DFT results

Q: What does PET-OMat-S (machine-learned potential) give for Mg₄SSe₂Te in #39?
A: The bulk elastic modulus is 44 GPa.

Q: What does GGA-PBEsol give for H₄MgNa₂ in #139?
A: The bulk elastic modulus is 31 GPa.

Task: estimate the optB88-vdW result for Ag₂Au₄Cd₃ in #12 (-2.4% isotropic strain within the (010) plane) (remark: doubtful).
Answer: strain energy 8.492 meV per atom

Task: estimate the DFT-LDA result for Cr₃Ge in #225 (-1% isotropic strain within the (111) plane).
Answer: electronic density of states near the Fermi level (within about 0.2 eV) 1.025 states/eV per atom, ⟨vF⟩ 2.801 10⁵ m/s, highest spin moment of any atom 0.000 Bohr magnetons and spin polarisation in the vicinity of the Fermi level -48.79 %

Task: estimate the TM result for O₈Pt₃ in #148 (+1% isotropic strain within the (0001) plane).
Answer: electronic density of states near the Fermi level (within about 0.4 eV) 0.650 states/eV per atom, strain energy 1.547 meV per atom and average in-plane stress (σxx + σyy)/2 (tensile > 0) 2.701 GPa

Q: What does GAM give for Co4PtNi4 in I4/mmm?
A: The electronic density of states near the Fermi level (within about 0.2 eV) is 1.002 states/eV per atom, the spin polarisation in the vicinity of the Fermi level is -71.54 % and the highest spin moment of any atom is 1.867 Bohr magnetons.

Q: What does optPBE-vdW give for Fe₄Mn₅Ni in #123?
A: The net magnetic moment μ is 1.69 μ_B/atom.

Q: What does PET-MAD-S 1.6 (machine-learned potential) give for Hg3Cu7 in C2/m?
A: The cell volume per atom is 14.3 Å3/atom.

Q: What does r2SCAN meta-GGA give for Fe₄Mn₃Pt in #12 (remark: doubtful: it includes the strain energy of another functional's geometry)?
A: The formation energy per atom is 0.27 eV/atom.

Q: What does rVV10 give for H₄O₂Pb₂SSe in #7?
A: The cell volume per atom is 17.5 Å3/atom.

Task: estimate the PET-OMat-S (machine-learned potential) result for Li₂O₆SeSi in #146 (cell parameters taken from Li₂SiTeO₆).
Answer: single-crystal elastic constant C44 11.12 GPa and ν_VRH 0.231

Q: What does r2SCAN meta-GGA give for N₃NbTa₂ in #174 ((0001) in-plane biaxial strain of +1.5%, no out-of-plane cell relaxation)?
A: The electronic density of states near the Fermi level (within about 0.2 eV) is 0.100 states/eV per atom, the strain energy is 11.19 meV per atom and the average in-plane stress (σxx + σyy)/2 (tensile > 0) is 10.45 GPa.

Q: What does PET-OMat-S (machine-learned potential) give for Co₂Ge₂Nb in #139?
A: The cell volume per atom is 14.1 Å3/atom.

Q: What does GGA-PBEsol give for FeNi₄PdPt₂ in #115 (P = 12 GPa)?
A: The a-axis length is 3.595 angstrom, the lattice constant c is 14.56 angstrom, the crystallographic density Dx is 13.89 g/cm^3, the average nearest-neighbor distance ⟨dNN⟩ is 2.518 angstrom, the shortest Ni–X distance (X in the first shell) is 2.496 angstrom and the maximum first-shell Ni–neighbour separation r_max is 2.631 angstrom.

Q: What does HISS give for C₄MoTa₃ in #139?
A: The calculated electronic band gap is 0.00 eV.

Task: estimate the HSE06 hybrid DFT result for GeNi₃Se₄ in #42.
Answer: electronic density of states near the Fermi level (within about 0.4 eV) 0.567 states/eV per atom

Q: What does GGA-PBEsol give for ordered Zr₃Ge₀.₅Si₀.₅ in #187?
A: The optical reflectivity at a wavelength of 589 nm is 55.09 %, the 589 nm refractive index is 3.280, the extinction coefficient at 589 nm is 3.301, the 193 nm refractive index is 1.337 and the extinction coefficient at 193 nm is 2.785.

Task: estimate the GGA-PBEsol result for NO₂SrTa in #26 (+1% [010] uniaxial strain).
Answer: median energy of optical excitations 5.570 eV, strain energy 0.910 meV per atom and longitudinal stress in uniaxial tension (+) or compression (−) 2.356 GPa

Q: What does r2SCAN meta-GGA give for Ru7Cu in Fm-3m?
A: The electronic density of states near the Fermi level (within about 0.2 eV) is 1.250 states/eV per atom.

Task: estimate the MS-B86bl result for YAl3O6 in R-3.
Answer: formation energy per atom -2.92 eV/atom

Q: What does r2SCAN meta-GGA give for AsCu₃S₂Se₂ in #42 ((100) in-plane biaxial strain of +2.4%, no out-of-plane cell relaxation) (remark: doubtful)?
A: The strain energy is 11.36 meV per atom.

Task: estimate the revTPSS result for Zr2Cu3AgSi4 in C222.
Answer: calculated electronic band gap 0.00 eV

Task: estimate the MN15-L result for Ga₂HfMgO₆ in #146 (under uniaxial strain of +3% in the [0001] direction, other dimensions fixed).
Answer: calculated minimum direct band gap 4.389 eV

Task: estimate the r2SCAN meta-GGA result for Li2Lu2Pd2SiGe in R3m.
Answer: electron effective mass m* 0.36 m_e

Task: estimate the GGA-PBEsol result for AlInN₅Sc₃ in #160 (P = 6 GPa).
Answer: reciprocal of the direction-averaged inverse hole effective mass 0.632 m_e

Task: estimate the HSE06+BSE result for NOSb in #24.
Answer: EX (lowest bright state) 2.240 eV

Q: What does SevenNet-0 (machine-learned potential) give for Na2ScInCl6 in R3 (R3 order with 50% unlike pairs)?
A: The single-crystal elastic constant C44 is 7.48 GPa, the highest Γ-point phonon frequency of the simulation cell is 286.0 1/cm, the ΔE relative to the R3 ordered structure (100% unlike pairs) is -8.930 meV per atom, the ν_VRH is 0.323, the longitudinal sound speed in the polycrystalline material is 3.282 km s⁻¹ and the polycrystalline transverse sound velocity is 1.680 km s⁻¹.

Q: What does r2SCAN meta-GGA give for GaRe₂Ta in #123 (cell parameters taken from TaMn₂Ga)?
A: The electronic density of states near the Fermi level (within about 0.2 eV) is 0.687 states/eV per atom and the ⟨vF⟩ is 4.902 10⁵ m/s.

Task: estimate the GGA-PBEsol result for rock-salt InN in #225.
Answer: electronic density of states near the Fermi level (within about 0.2 eV) 0.021 states/eV per atom

Task: estimate the mBEEF result for As₆Ga₇Sb in #160 (remark: doubtful: it includes the strain energy of another functional's geometry).
Answer: formation energy per atom -0.37 eV/atom

Task: estimate the HSE06 hybrid DFT result for As₂Ca₂Sr in #164.
Answer: calculated electronic band gap 2.20 eV

Task: estimate the r2SCAN meta-GGA result for AlGa₄InN₆ in #143 (-1.5% [0001] uniaxial strain).
Answer: a-axis length 5.620 angstrom, lattice constant c 5.157 angstrom, crystallographic density Dx 5.943 g/cm^3, average nearest-neighbor distance ⟨dNN⟩ 1.931 angstrom, shortest In–X distance (X in the first shell) 2.138 angstrom and maximum first-shell In–neighbour separation r_max 2.167 angstrom